Simulation summary

Calculations on an O atom (bonded to 1 In and 2 Ga; 2.77 Å from the defect) at an O vacancy holding two H (charge 0; as two H on metals; the missing O was bonded to 1 In, 1 Ga and 1 Zn; nearest metals Ga at 1.8 Å, Zn at 2.2 Å, In at 2.3 Å, Zn at 2.8 Å and Ga at 3.6 Å) in a-InGaZnO4 with r²SCAN (remark: not checked against measurements; a learned potential made the glass; includes a lasting rearrangement of the glass; with the core hole its sign may differ) yield an initial-state O 1s core-level binding energy shift relative to the O average in the defect-free film of -0.18 eV and an initial-state oxygen 1s core-electron binding energy minus that of the same atom without the defect of -0.21 eV.